Computed values

## K4I3Cl in Pm-3m
PBE results
K_0: 11 GPa